Calculated properties

SnIn2O5 in Cmcm, point defect Sb_Sn, growth conditions giving the lowest defect formation energy by r2SCAN with HSE06 band edges => defect formation enthalpy with the Fermi energy at midgap -1.36 eV
Al2Ba3F12 in Pnnm, point defect Ti_Al, growth conditions giving the lowest defect formation energy by r2SCAN with HSE06 band edges => defect formation enthalpy with the Fermi energy at midgap 0.09 eV
NbScO4 in Pnc2, point defect Cl_O, 4c site (0.19, 0.21, 0.29), most favorable growth conditions for this defect by r2SCAN with HSE06 band edges (remark: further charges may be stable) => defect formation enthalpy with the Fermi energy at midgap 0.42 eV
Ag2VO6As in P-1, point defect F_O, 2i, frac. coords. 0.17 1.0 0.26, growth conditions minimizing the defect's E_form by r2SCAN with HSE06 band edges => defect formation enthalpy with the Fermi energy at midgap 0.74 eV
Al6NaRb2F21 in C2, point defect Si_Al, 4c site (0.19, 0.22, 0.31), most favorable growth conditions for this defect by r2SCAN with HSE06 band edges (remark: By its imaginary polar vibration the perfect crystal would distort at 0 K, and these numbers are for the undistorted form) => defect formation enthalpy with the Fermi energy at midgap -0.16 eV
La3YO6 in R-3, V on Y's site, site 3a at 0 0 0, in the growth that favours it most by r2SCAN with HSE06 band edges => defect formation enthalpy with the Fermi energy at midgap 0.39 eV
ThNF in R-3m, interstitial F, in the growth that favours it most by r2SCAN with HSE06 band edges => defect formation enthalpy with the Fermi energy at midgap 0.92 eV
TiCuPSe5 in P-1, point defect Mn_Cu, 2i, frac. coords. 0.45 0.73 0.86, growth conditions minimizing the defect's E_form by r2SCAN+rVV10 with HSE06 band edges (remark: further charges may be stable) => defect formation enthalpy with the Fermi energy at midgap 1.22 eV
AlGaP2 in P-4m2, point defect Al_i, growth conditions giving the lowest defect formation energy by r2SCAN with HSE06 band edges (remark: further charges may be stable) => defect formation enthalpy with the Fermi energy at midgap 2.95 eV
Al4TiO8 in C2/m, Al on Ti's site, in the growth that favours it most by r2SCAN with HSE06 band edges (remark: further charges may be stable) => defect formation enthalpy with the Fermi energy at midgap 0.74 eV
fergusonite NbYO4, point defect Fe_Nb, growth conditions giving the lowest defect formation energy by r2SCAN with HSE06 band edges => defect formation enthalpy with the Fermi energy at midgap 0.84 eV
ZrP2O7 in Pnnm, point defect Mn_Zr, growth conditions giving the lowest defect formation energy by r2SCAN with HSE06 band edges (remark: further charges may be stable; The perfect crystal gains by a distortion that a defect or a carrier set off in another calculation, so it is probably unstable at 0 K, and these numbers are for the undistorted form) => defect formation enthalpy with the Fermi energy at midgap 0.76 eV
UK2O4 in I4/mmm, point defect Cl_O, Wyckoff site 4e at 0, 0, 0.15, growth conditions giving the lowest defect formation energy by r2SCAN with HSE06 band edges (remark: further charges may be stable) => defect formation enthalpy with the Fermi energy at midgap 0.98 eV
InScY2S6 in R3, point defect Mn_Sc, growth conditions giving the lowest defect formation energy by r2SCAN with HSE06 band edges => defect formation enthalpy with the Fermi energy at midgap 0.49 eV
Ta6Sr3Si4O26 in P-62m, point defect Ta_Si, growth conditions giving the lowest defect formation energy by r2SCAN with HSE06 band edges (remark: further charges may be stable) => defect formation enthalpy with the Fermi energy at midgap -0.05 eV
La4SiO8 in Pnma, point defect Si_i, growth conditions giving the lowest defect formation energy by r2SCAN with HSE06 band edges (remark: further charges may be stable) => defect formation enthalpy with the Fermi energy at midgap 0.93 eV